Simulation summary

vdW-DF2 gives PH3 on pristine β-Mo2N-type tetragonal W2N(001) (molecularly adsorbed at 0.68 per nm²) (remark: the surface is metastable, as it has a lower form; at best metastable, as a reacted form is lower in r2SCAN+rVV10) a shortest bond from adsorbate P to surface W of 2.55 Å.